DFT results

Task: estimate the r²SCAN result for a Mg–S defect pair (MgGa–SO) in beta-Ga<sub>2</sub>O<sub>3</sub> [C2/m] (net charge +1, Ga and O sites with Ga–O bond lengths of 1.94–2.07 Å (×6) and 1.84–1.94 Å (×3) respectively) (remark: such values missed their lab check, which had only other elements).
Answer: Ga 2p binding energy shift relative to defect-free bulk in the initial-state approximation (single atom 5.6 Å from the defect centre) 0.84 eV

Q: What does r²SCAN give for a Cd–vacancy defect pair (CdGa–VP) in GaP (defect charge of -2) (remark: such values missed their lab check, which had only other elements; one k-point can split like atoms by about 0.3 eV)?
A: The average initial-state Ga 2p core-level shift (CLS, binding-energy scale) from pristine bulk for 2 atoms in the shell 4.1 Å from the defect center, lower in value of the shell's 2 environments is -0.72 eV, the initial-state ΔE<sub>B</sub>(Ga 2p) w.r.t. perfect crystal (avg. of 2 atoms at r = 4.1 Å from defect center, higher-valued of 2 site types at this r) is -0.64 eV, the P 2p binding energy shift relative to defect-free bulk in the initial-state approximation (single atom 4.3 Å from the defect centre) is -0.49 eV and the initial-state chemical shift of the P 2p binding energy with respect to the defect-free host, averaged over 2 atoms located 4.6 Å from the center of the defect is -0.49 eV.

Q: What does r²SCAN give for a Re atom occupying a Ga lattice site (ReGa) in GaN (defect charge of +4) (remark: such values missed their lab check, which had only other elements)?
A: The average initial-state Ga 2p core-level shift (CLS, binding-energy scale) from pristine bulk for 9 atoms in the shell 3.3 Å from the defect center, lower in value of the shell's 2 environments is 1.80 eV and the initial-state ΔE<sub>B</sub>(Ga 2p) w.r.t. perfect crystal (avg. of 3 atoms at r = 3.3 Å from defect center, higher-valued of 2 site types at this r) is 1.85 eV.